DFT results

N_{i} in m-HfO2 (charge 0, spin 1/2, about C1 symmetry, nucleus: Hf with 7 O at 2.07 to 2.30 Å and 1 N at 2.21 Å, 2.21 Å from the atom with the most spin) was studied in DD-PBE0 on HSE06 geometries (remark: the isotropic part lacks core polarization), where its isotropic ¹⁷⁷Hf hyperfine coupling a equals -11.7 MHz and its axial ¹⁷⁷Hf hyperfine coupling b (A∥ = a + 2b) equals 0.25 MHz. Ti on Hf's site in HfZrO4 (Pc) (polar orthorhombic phase, Hf and Zr in alternate (001) planes, charge -2, spin 1, about C1 symmetry, nucleus: Hf with 7 O at 2.06 to 2.29 Å, 3.53 Å from the atom with the most spin) was studied in HSE06 hybrid DFT (remark: hardly checked against measurements for such a metal; the isotropic part lacks core polarization), where its isotropic ¹⁷⁷Hf hyperfine coupling a equals 2.80 MHz and its axial ¹⁷⁷Hf hyperfine coupling b (A∥ = a + 2b) equals 0.13 MHz. Si on Hf's site in HfSiO4 (I41/amd) (charge +2, spin 1, about C1 symmetry, nucleus: Hf with 8 O at 2.05 to 2.56 Å, 4.07 Å from the atom with the most spin) was studied in r²SCAN on HSE06 geometries (remark: a lower, rearranged state exists; the isotropic part lacks core polarization), where its isotropic ¹⁷⁷Hf hyperfine coupling a equals -7.51 MHz and its axial ¹⁷⁷Hf hyperfine coupling b (A∥ = a + 2b) equals 0.23 MHz.